First-principles data

r2SCAN shifted to the HSE06 gap predicts that Cu3AuS2 [P1] has a calculated absorption edge offset above E<sub>g</sub> of 0.58 eV, a threshold energy for direct absorption of 10 per micrometer of 2.41 eV, a direct absorption coefficient at 589 nm of 5.0 per μm and a photovoltaic efficiency limit of a 0.5 μm film from direct optical transitions of 16.2 %. r2SCAN+U gives Ba2YCoO5 [P21/c] a bulk elastic modulus of 87 GPa. r2SCAN predicts that Cr<sub>5</sub>Mn<sub>4</sub> [I4/mmm] has a mean atoms-in-molecules (AIM) charge on Cr of 0.05 e and a mean atoms-in-molecules (AIM) charge on Mn of -0.06 e. r2SCAN predicts that TbPdIn [P-62m] has a nearest-neighbour Pd–In distance of 2.76 Å and a nearest-neighbour Tb–Pd distance of 3.01 Å. HSE06 gives Ca<sub>2</sub>OTe [P4/nmm] a calculated band gap of 2.77 eV. r2SCAN gives Mg<sub>4</sub>ZnGa<sub>2</sub> [R-3m] an interband part of Im ε(ω) at a photon energy of 3 eV of 15 and an interband part of Im ε(ω) at a photon energy of 5 eV of 2.0. r2SCAN gives orthorhombic PbCrO<sub>4</sub> a Pb-site V<sub>zz</sub> of 17.8 ×10²¹ V/m², a quadrupole asymmetry parameter for lead of 0.50, a Cr-site V<sub>zz</sub> of -1.38 ×10²¹ V/m², a quadrupole asymmetry parameter for chromium of 0.60, a magnitude of the Cr quadrupole coupling constant of 5.00 MHz and a highest-frequency Cr NQR line of 2.64 MHz. r2SCAN+U shifted to the HSE06 gap predicts that TaV(PO<sub>4</sub>)<sub>3</sub> [R3c] has a real part of the refractive index at 589 nm with the electric field perpendicular to c of 1.84 and a refractive index n in the crystallographic c direction at λ = 589 nm of 1.83.